Calculated properties

rev-vdW-DF2 predicts that SiGe3S4Se4 (space group Imm2) has a conduction-band effective mass of 0.23 m_0.